Simulation summary

- clean (100) surface of TiN, reaction [C2H3O2]* + Ru(EtCp)(NC4H4) → EtCp* + [C2H3O2]Ru(NC4H4)* (Ru(EtCp)(NC4H4) = (ethylcyclopentadienyl)(pyrrolyl)ruthenium) at a full inhibitor layer of acetic acid (bound by AcOH → C2H3O2* + ½ H2; 5.6 per nm²), slab cell with a surface area of 1.78 nm²: r²SCAN+rVV10 (remark: not checked against measurements; from a constrained structure, not a true saddle) transition-state level, with the zero of energy at the separated reactants 4.58 eV
- α-cristobalite SiO2(101) with 4.9 Si-H per nm², reaction HfCp(NMe2)3 → Hf(C5H5)(NMe2)2* + NMe2* (opening one of the surface's Si-O bonds; HfCp(NMe2)3 = (cyclopentadienyl)tris(dimethylamido)hafnium), 1.63 nm² cell: ωB97M-V//r²SCAN+rVV10 (remark: not checked against measurements) reaction energy to the adsorbed products, relative to the separated reactants -0.18 eV
- hydroxylated monoclinic HfO2(-111), with 2.3 terminal OH and 2.3 bridging OH per nm², reaction [C6H5N]H* + Ru(EtCp)2 → [C6H5N]Ru(EtCp)* + EtCpH (Ru(EtCp)2 = bis(ethylcyclopentadienyl)ruthenium) at a full inhibitor layer of aniline (bound by aniline + OH* → C6H6N* + H2O; 4.6 per nm²), 1.31 nm² cell: optB88-vdW//r²SCAN+rVV10 (remark: not checked against measurements; from a constrained structure, not a true saddle) transition-state level, with the zero of energy at the separated reactants 9.91 eV, activation barrier from the adsorbed state 10.70 eV
- bare W(110), reaction Ru(tmm)(CO)3 → Ru(tmm)(CO)2* + CO* (Ru(tmm)(CO)3 = tricarbonyl(trimethylenemethane)ruthenium) at a full inhibitor layer of butanethiol (bound by BuSH → C4H9S* + ½ H2; 6.1 per nm²), 1.48 nm² cell, gas at 10 Pa: transition-state theory on r²SCAN+rVV10 (remark: not checked against measurements; from a constrained structure, not a true saddle; the inhibitors move aside, over an unknown barrier; the top may be a constrained point on the way into the layer; with estimated vibrations) log10 of the frequency factor for reaction of the adsorbed molecule in s⁻¹ at 250 °C 10.3, lg(k/s⁻¹) for the reaction starting from the adsorbed state, 250 °C -44.7
- bare (0001) face of ruthenium, methanesulfonic acid adsorbed, slab cell with a surface area of 1.01 nm²: r²SCAN+rVV10 (remark: a lower, reacted state exists) entropy change on adsorption (harmonic approximation, 250 °C, 1 bar) -173 J/(mol K)
- bare Cu(111), reaction C2H5S2* → C2H5S* + S* at a full inhibitor layer of 1,2-ethanedithiol (bound by ethanedithiol → C2H5S2* + ½ H2; 6.1 per nm²), 1.48 nm² cell: transition-state theory on rev-vdW-DF2//r²SCAN+rVV10 (remark: r2SCAN+rVV10 missed its lab check on layers' densities and losses; a surface atom is also pulled from its site; the product can fall back, so it assumes a further step that takes 1 s; the products may lie far above their lowest places; with estimated vibrations) log10 of the site-normalized net reaction rate in s⁻¹ at 150 °C, with competing channels neglected -7.4, log10 of the site-normalized net reaction rate in s⁻¹ at 250 °C, with competing channels neglected -6.0, log10 of the site-normalized net reaction rate in s⁻¹ at 350 °C, with competing channels neglected -5.1, log10 of the site-normalized net reaction rate in s⁻¹ at 450 °C, with competing channels neglected -4.4